Crystal; System; Method; Remark; Result
a-HfO2 with a surface OH coverage of 6.7 per nm²; "methoxo(methyl)bis(methylcyclopentadienyl)hafnium adsorbed on a full inhibitor layer of bis(dimethylamino)dimethylsilane (bound by SiMe2(NMe2)2 + H* → SiC4H12N* + C2H7N; 1.7 per nm²), less one molecule per cell,, A = 1.19 nm² per cell"; transition-state theory on rev-vdW-DF2//r2SCAN+rVV10; "not checked against measurements; one patch of a glass that a learned potential made; with estimated vibrations"; "Arrhenius E_des for intact molecular desorption at 250 °C 1.11 eV; log10[k_des,mol (s⁻¹)] at 150 °C 5.5; log10[k_des,mol (s⁻¹)] at 250 °C 8.0; log10[k_des,mol (s⁻¹)] at 350 °C 9.7"
a-SiO2 with a surface OH coverage of 4.1 per nm²; "bis(ethylcyclopentadienyl)ruthenium adsorbed on a full inhibitor layer of trimethoxy(propyl)silane (bound by Si(nPr)(OMe)3 + H* → SiC5H13O2* + CH4O; 2.8 per nm²), A = 1.45 nm² per cell"; transition-state theory on ωB97M-V//r2SCAN+rVV10; "not checked against measurements; one patch of a glass that a learned potential made; the slab has a lower form; with estimated vibrations"; "Arrhenius E_des for intact molecular desorption at 250 °C 0.62 eV; log10[k_des,mol (s⁻¹)] at 150 °C 10.8; log10[k_des,mol (s⁻¹)] at 250 °C 12.3"
amorphous Al2O3 with a surface F density of 7.2 nm⁻²; MoOCl4 adsorbed, A = 1.11 nm² per cell; transition-state theory on ωB97M-V//r2SCAN+rVV10; "not checked against measurements; includes a rearrangement of the surface; one patch of a glass that a learned potential made; the slab has a lower form"; "Arrhenius E_des for intact molecular desorption at 250 °C 1.21 eV; log10[k_des,mol (s⁻¹)] at 150 °C 2.8; log10[k_des,mol (s⁻¹)] at 250 °C 5.6; log10[k_des,mol (s⁻¹)] at 350 °C 7.4; log10[k_des,mol (s⁻¹)] at 450 °C 8.8"
a-Si3N4 with 4.3 NH2/nm² and 4.3 NH/nm²; "bis(ethylcyclopentadienyl)ruthenium adsorbed on a full inhibitor layer of HCOOH (bound by HCOOH + NH2* → CHO2* + NH3; 4.3 per nm²), less one molecule per cell,, A = 1.16 nm² per cell"; transition-state theory on optB88-vdW//r2SCAN+rVV10; "not checked against measurements; crowded by its periodic images; one patch of a glass that a learned potential made; the slab has a lower form; with estimated vibrations"; "Arrhenius E_des for intact molecular desorption at 250 °C 1.15 eV; log10[k_des,mol (s⁻¹)] at 150 °C 4.5; log10[k_des,mol (s⁻¹)] at 250 °C 7.1; log10[k_des,mol (s⁻¹)] at 350 °C 8.9"
bare W(110); "HfCl4 adsorbed on a full inhibitor layer of 1,2,4-triazole (bound by triazole → C2H3N3*; 2.7 per nm²), 1.48 nm² cell"; transition-state theory on rev-vdW-DF2//r2SCAN+rVV10; "not checked against measurements; with estimated vibrations"; "Arrhenius E_des for intact molecular desorption at 250 °C 1.46 eV; log10[k_des,mol (s⁻¹)] at 150 °C 0.9; log10[k_des,mol (s⁻¹)] at 250 °C 4.2; log10[k_des,mol (s⁻¹)] at 350 °C 6.5"
bare (0001) face of ruthenium; "tetrakis(tert-butoxo)hafnium adsorbed on a full inhibitor layer of acetylacetone (enol) (bound by Hacac → C5H7O2* + ½ H2; 2.5 per nm²), less one molecule per cell,, A = 1.57 nm² per cell"; transition-state theory on optB88-vdW//r2SCAN+rVV10; "not checked against measurements; with estimated vibrations"; "Arrhenius E_des for intact molecular desorption at 250 °C 1.41 eV; log10[k_des,mol (s⁻¹)] at 150 °C 4.0; log10[k_des,mol (s⁻¹)] at 250 °C 7.2; log10[k_des,mol (s⁻¹)] at 350 °C 9.4"
Cu2O(100) model of the Cu native oxide, with 5.6 bridging OH sites per nm²; "tetrakis(dimethylamido)hafnium adsorbed on a full inhibitor layer of aniline (bound by aniline + OH* → C6H6N* + H2O; 4.2 per nm²), A = 1.43 nm² per cell"; transition-state theory on r2SCAN+rVV10; "not checked against measurements; with estimated vibrations"; "Arrhenius E_des for intact molecular desorption at 250 °C 0.63 eV; log10 of the prefactor of molecular desorption in s⁻¹ at 250 °C 19.1; log10[k_des,mol (s⁻¹)] at 150 °C 11.5; log10[k_des,mol (s⁻¹)] at 250 °C 13.0"
bare (110) face of molybdenum; MoCl5 adsorbed, A = 1.12 nm² per cell; transition-state theory on r2SCAN+rVV10; a lower, reacted state exists; "Arrhenius E_des for intact molecular desorption at 250 °C 6.68 eV; log10 of the prefactor of molecular desorption in s⁻¹ at 250 °C 17.7; log10[k_des,mol (s⁻¹)] at 150 °C -61.8; log10[k_des,mol (s⁻¹)] at 250 °C -46.6; log10[k_des,mol (s⁻¹)] at 350 °C -36.3; log10[k_des,mol (s⁻¹)] at 450 °C -28.9"
clean TiN(100); "MoO2Cl2 adsorbed on a full inhibitor layer of butanal (bound by butanal → C4H7O* + ½ H2; 5.6 per nm²), less one molecule per cell,, A = 1.78 nm² per cell"; transition-state theory on r2SCAN+rVV10; "not checked against measurements; with estimated vibrations"; "Arrhenius E_des for intact molecular desorption at 400 °C 2.11 eV; log10 of the prefactor of molecular desorption in s⁻¹ at 400 °C 19.1; log10[k_des,mol (s⁻¹)] at 250 °C -1.3; log10[k_des,mol (s⁻¹)] at 400 °C 3.3; log10[k_des,mol (s⁻¹)] at 550 °C 6.2"
wurtzite CoO(0001) with 5.7 bridging OH per nm² (a model of native cobalt oxide); H2 adsorbed, A = 1.40 nm² per cell; transition-state theory on r2SCAN+rVV10; not checked against measurements; "Arrhenius E_des for intact molecular desorption at 250 °C 0.02 eV; log10 of the prefactor of molecular desorption in s⁻¹ at 250 °C 13.0; log10[k_des,mol (s⁻¹)] at 150 °C 12.8; log10[k_des,mol (s⁻¹)] at 250 °C 12.9; log10[k_des,mol (s⁻¹)] at 350 °C 12.9; log10[k_des,mol (s⁻¹)] at 450 °C 12.9"
bare C54-TiSi2(001) slab; "MoCl5 adsorbed on a full inhibitor layer of aniline (bound by aniline → C6H6N* + H*; 4.5 per nm²), A = 1.57 nm² per cell"; transition-state theory on rev-vdW-DF2//r2SCAN+rVV10; "not checked against measurements; the adsorbed precursor is ionized, so this holds only at about one per cell; the slab has a lower form; with estimated vibrations"; "Arrhenius E_des for intact molecular desorption at 400 °C 0.67 eV; log10[k_des,mol (s⁻¹)] at 250 °C 10.4; log10[k_des,mol (s⁻¹)] at 400 °C 11.9; log10[k_des,mol (s⁻¹)] at 550 °C 12.7"
a-Ta2O5 with a surface OH coverage of 4.7 per nm²; "bis(ethylcyclopentadienyl)ruthenium adsorbed on a full inhibitor layer of butanethiol (bound by BuSH + OH* → C4H9S* + H2O; 3.1 per nm²), A = 1.27 nm² per cell"; transition-state theory on HSE06-D3(BJ)//r2SCAN+rVV10; "not checked against measurements; one patch of a glass that a learned potential made; the slab has a lower form; with estimated vibrations"; "Arrhenius E_des for intact molecular desorption at 250 °C 0.76 eV; log10[k_des,mol (s⁻¹)] at 150 °C 9.2; log10[k_des,mol (s⁻¹)] at 250 °C 11.0; log10[k_des,mol (s⁻¹)] at 350 °C 12.1"
non-crystalline RuO2 skin on Ru(0001) carrying 3.8 OH groups per nm² (native oxide of ruthenium, modelled); MoCl5 adsorbed, A = 1.57 nm² per cell; transition-state theory on rev-vdW-DF2//r2SCAN+rVV10; "not checked against measurements; includes a change of the surface's moments; includes a rearrangement of the surface; its electronic state is in doubt; one patch of a glass that a learned potential made"; "Arrhenius E_des for intact molecular desorption at 250 °C 2.06 eV; log10[k_des,mol (s⁻¹)] at 150 °C -6.2; log10[k_des,mol (s⁻¹)] at 250 °C -1.5; log10[k_des,mol (s⁻¹)] at 350 °C 1.7; log10[k_des,mol (s⁻¹)] at 450 °C 4.0"